Calculated properties

RPBE at r²SCAN's lattice run on polar orthorhombic HfO2 (space group No. 29), O(i)–H(i) pair, C1-symmetric defect with net charge -3 finished: smallest bond length r(H–Hf) at the defect centre (96-site cell, one-point Brillouin-zone sampling) = 1.919 angstrom, ⟨d(O–Hf)⟩ (defect O, 3 neighbors, 96-site cell, 1 k-point) = 2.073 angstrom